Simulation summary

[r²SCAN-D4/SMD//B3LYP-D4] aqueous oxidation of the Si-H bond of SiH-H on an edge of a ten-atom cage cut from silicon and capped with H, as on a (100) face (a cluster model of silicon) by peracetic acid, 3 further explicit waters, etchant at 1 mol/L, an alternative to the lowest path found, one-step oxidation (remark: this method missed its lab check): Δ‡G at 25 °C (greatest increase from the reactants or any preceding local minimum) = 85.3 kJ/mol
[LC-ωPBE-D3(BJ)/SMD//B3LYP-D4] the aqueous cleavage of the W-O bond of WO2(OH)-OWO2OH (a cluster model of WO3) by water, 2 further explicit waters, in pure water, hydrolysis (remark: this method missed its lab check; rough, as its top isn't a saddle; the metal has fewer neighbors than in many solids, so may react far more easily than its film; the metal may hold too few waters; ωB97M-V's barriers on metals are below measured ones; forms with a further bridge, which can be much lower, were left out): Δ‡G at 25 °C (greatest increase from the reactants or any preceding local minimum) = 23.9 kJ/mol, base-10 logarithm of the per-bond Eyring rate (s⁻¹) in neat water at 25 °C = 8.6
[PBE0-D3(BJ)/SMD//B3LYP-D4] aqueous reaction in which the HO₂⁻ anion oxidizes the silicon–germanium bond of the SiGe model cluster SiF₃-Ge(SiH₃)₃, 3 further explicit waters, etchant at 1 mol/L, multistep oxidation (remark: this method missed its lab check; ωB97M-V's barriers for Ge and SiGe are far above those from measured etch rates): Δ‡G at 25 °C (greatest increase from the reactants or any preceding local minimum) = 23.8 kJ/mol, per-bond log10 TST rate (rate in s⁻¹) for 1 M etchant at T = 25 °C = 8.6
[LC-ωPBE-D3(BJ)/SMD//B3LYP-D4] aqueous-phase scission of the silicon–oxygen bond in SiF₃-OSiH₃ (a molecular model for SiO₂) by H₃PO₄, no further explicit waters, etchant at 1 mol/L, associative path (remark: this method missed its lab check): Δ‡G at 25 °C (greatest increase from the reactants or any preceding local minimum) = 58.3 kJ/mol, per-bond log10 TST rate (rate in s⁻¹) for 1 M etchant at T = 25 °C = 2.6